When the S vacancy in 1T-ZrS₂ [#164] (at the chemical potential limit most favorable to the defect) is calculated with r2SCAN+rVV10 with HSE06 band edges (remark: further charges may be stable), the formation energy with the Fermi level at midgap is 1.39 eV.
When diffusion of interstitial La in ZnTe (triply positive) is calculated with RPA+ on HSE06's orbitals (remark: The r2SCAN search in the smaller supercell gave a path whose top lies 0.3 eV above this path's highest saddle in that same cell; this method missed its lab check), the activation energy for 3D migration is 0.58 eV.
When Sn on Zn's site in BeZnSn2As4 [I-4] (in the growth that favours it most) is calculated with r2SCAN with HSE06 band edges (remark: further charges may be stable), the formation energy with the Fermi level at midgap is 0.86 eV.
We ran r2SCAN meta-GGA on the (0001) surface of YAl3C3 [P63/mmc] (ending in half a plane of Y over C) and found that its direction-averaged surface stress (tensile positive) is 0.5 N/m.
We ran HSE06 hybrid DFT on antisite N on the B sublattice in Ga₇BN₈ [#8] and found that its (2+/+) thermodynamic transition level above the valence band edge is 0.84 eV, its (2+/+) thermodynamic transition level below the conduction band edge is 2.59 eV, its (+/0) thermodynamic transition level above the valence band edge is 1.19 eV, its (+/0) thermodynamic transition level below the conduction band edge is 2.23 eV, its (0/−) thermodynamic transition level above the valence band edge is 2.07 eV and its (0/−) thermodynamic transition level below the conduction band edge is 1.35 eV.
When a (110)-oriented surface of K₃BP₂ [#15] (terminated by KP over K, from the bulk band edges) is calculated with r2SCAN+rVV10, the conduction band minimum below the vacuum level is 1.17 eV.
We ran r2SCAN with HSE06 band edges on the O vacancy in KNaNdTaO₅ [#129] (Wyckoff 8j, x = 0.02, y = 0.02, z = 0.67) (remark: further charges may be stable) and found that its number of unpaired electrons (q = +2) is 0.00, its number of unpaired electrons (q = +1) is 1 and its number of unpaired electrons (q = 0) is 0.00.
When a (110)-oriented surface of YAgW₂O₈ [#12] (terminated by O over O and YAgO₂) is calculated with r2SCAN meta-GGA, the displacement of surface oxygen atoms away from the middle of the slab is -0.08 Å.